Calculated properties

| Crystal | Symmetry | Functional | Result |
|---|---|---|---|
| In$_2$Ge$_2$Ga$_2$Te$_3$Se$_3$ | Amm2 | HISS | volume 25.4 Å³ per atom |
| KNaPbHgCl$_6$ | R3 | vdW-DF2 | volume 30.7 Å³ per atom |
| ZrOHI | R$\bar{3}$m | HSE06+D3(BJ) | volume 15.0 Å³ per atom |
| ScCuIn | P63/mmc | SevenNet-l3i5 (machine-learned potential) | lowest optical phonon at the zone centre (negative if imaginary) -75.86 cm⁻¹ |
| SnSi$_3$ | P$\bar{3}$m1 | r2SCAN | lowest optical phonon at the zone centre (negative if imaginary) 51.24 cm⁻¹ |
| Sr$_2$ScSbO$_6$ | C2/m | r2SCAN | formation energy -2.97 eV per atom |
| Ti$_2$TaPd | P4/mmm | r2SCAN | resistivity times mean free path, ρλ (in the basal plane) 6.929 10⁻¹⁶ Ω m²; resistivity times mean free path, ρλ (along c) 15.74 10⁻¹⁶ Ω m² |
| Ca$_2$ZnO$_3$ | C2/m | r2SCAN | lowest optical phonon at the zone centre (negative if imaginary) 91.68 cm⁻¹ |